dissociation of adsorbed C2H6 into adsorbed C2H5 and H on Ru(0001); rev-vdW-DF2; length of the breaking C-H bond in the transition state: 1.58 Å; modulus of the imaginary harmonic frequency of the transition structure on a rigid slab: 918 cm-1; Q_ads^TS (Bader, net): -0.14 e; zero-point energy contribution to the forward activation barrier: -0.15 eV
dissociation of adsorbed C2H5 into adsorbed CH3CH and H on Mo(321); rev-vdW-DF2; length of the breaking C-H bond in the transition state: 1.49 Å; modulus of the imaginary harmonic frequency of the transition structure on a rigid slab: 874 cm-1; Q_ads^TS (Bader, net): -0.80 e; zero-point energy contribution to the forward activation barrier: -0.16 eV
reaction CH3CH* + O* → CH3C* + OH* on the Ir(211) surface; rev-vdW-DF2; length of the breaking C-H bond in the transition state: 1.36 Å; H–O distance in the transition state, forming bond: 1.26 Å; modulus of the imaginary harmonic frequency of the transition structure on a rigid slab: 1586 cm-1; Q_ads^TS (Bader, net): -0.75 e; zero-point energy contribution to the forward activation barrier: -0.14 eV